Calculated properties

Within DFT (PBE), the (010) surface of chalcostibite CuSbS2 [Pnma] (7.7 Å film) is found to have a VBM depth below vacuum of 5.07 eV. In experiments on CuSbS2 (Pnma), the ionisation energy is 4.98 eV (surface cleaned in vacuo, no thermal treatment, Sb- and S-rich surface, XPS).
A phosphorus-on-selenium substitution (PSe) (next to 1 Cd and 3 Zn) in CdZn3Se2Te2 [Pm] (substituted fraction x = 1/8) was studied in r2SCAN meta-GGA, where its lattice constant a equals 6.018 Å, its unit-cell parameter b equals 4.175 Å, its cell parameter along the c axis equals 8.483 Å, its mean distance between the dopant and its 4 nearest neighbours equals 2.358 Å and its change in average atomic volume equals -1.165 %.
A tin-on-gallium substitution (SnGa) in LiGaTe2 [R3m] (substituted fraction x = 1/7) was studied in DFT (PBE), where its density of states within about 0.4 eV of the Fermi energy equals 0.145 states/eV per atom.
Within HSE06 hybrid DFT, rock-salt PbSe [Fm-3m] is found to have a calculated largest eigenvalue gap in the neighborhood of the Fermi level of 0.868 eV and a calculated energy gap between occupied and unoccupied states of 0.868 eV. Experimentally, PbSe (Fm-3m) has a band gap of 0.27 eV (halite).
Ti4CN [C2/m] was studied in DFT (PBE), where its calculated electronic band gap equals 0.00 eV.
A (001) slab of rutile VO2 (7.1 Å thin film) was studied in DFT (PBE), where its density of states within about 0.2 eV of the Fermi energy equals 0.452 states/eV per atom, its spin polarization near the Fermi level equals 95.24 % and its largest local spin magnetic moment μ_spin equals 0.989 μ_B.
A neutral native zirconium interstitial (Zr_i) in B1 ZrC (32-atom host supercell) was studied in DFT (PBEsol), where its maximum displacement of a host atom from its unrelaxed position equals 0.437 Å.
Within WC, the (11-20) surface of MnBi [P63/mmc] (8.4 Å film) is found to have a total magnetic moment per atom of 1.80 μB per atom.
Within DFT (PBEsol), a (110)-cut slab of MoNi (≈11-Å-thick layer, film plane {100} in the underlying cubic frame) is found to have a lattice constant a of 3.686 Å, a unit-cell parameter b of 3.749 Å, a nearest-neighbor distance averaged over all atoms of 2.525 Å and a thickness between the outermost atoms of 9.136 Å.
A neutral Nb-on-Ta antisite (site 3 of 5) in Ta5NbN6 [Pm] (24-atom cell) was studied in r²SCAN+rVV10 (remark: doubtful), where its density of states within about 0.4 eV of the Fermi energy equals 0.104 states/eV per atom.
Within LAK, a (11-20) slab of PbCdSeTe [R3m] (8.5 Å thin film) (remark: doubtful: it includes the strain energy of another functional's geometry) is found to have a surface energy per unit area of 0.09 J/m².
Within revPBE, Fe2CoPd [P4/mmm] is found to have a total magnetic moment per atom of 1.93 μB per atom.
A neutral aluminum monovacancy (VAl) (site 2 of 2) in Sc2In3Al3N8 [Cmm2] (32-atom host supercell) was studied in DFT (PBE) (remark: doubtful: the moment doesn't fit the electron count, so bands are partly filled on this k-mesh), where its net spin magnetisation per cell equals 1.744 μ_B and its largest local spin magnetic moment μ_spin equals 0.445 μ_B.
A (100) slab of tetragonal WO3 [P4/ncc] (13.2 Å thin film) was studied in DFT (PBEsol), where its VBM depth below vacuum equals 8.62 eV.
Within rev-vdW-DF2, a (10-10) slab of Os [P6_3/mmc] (11.8 Å thin film) (remark: doubtful: it includes the strain energy of another functional's geometry) is found to have a surface energy per unit area of 4.02 J/m².
Within DFT (PBEsol), the (001) surface of β-MoGe2 [I4/mmm] (16.4 Å film) is found to have a density of states within about 0.2 eV of the Fermi energy of 0.518 states/eV per atom.